Within WC, TaNiAl₂(100) [#119] (9.4 Å film) is found to have a density of states within about 0.2 eV of the Fermi energy of 0.715 states/eV per atom.